Computed values

La2Cr2CSi2 in I4/mmm, at 2 GPa by vdW-DF3-opt2 => volume 17.5 Å³/atom
cadmium germanium phosphide chalcopyrite, +1.6% biaxial strain in the (110) plane by DD-r²SCANH => calculated band gap 1.48 eV [experimental value: unstrained CdGeP2 (I-42d): band gap = 1.8 eV]
CsCl-type CoFe, +0.8% uniaxial strain along [001] by GGA-PBEsol => calculated band gap 0.00 eV [experimental value: unstrained CoFe (phase not stated): band gap = 0 eV (metallic, no gap)]
Mg2GeS4 in P-3m1, no. 164, on the lattice of Mg2SiS4 by TASK (remark: doubtful) => electron effective mass 0.40 m_e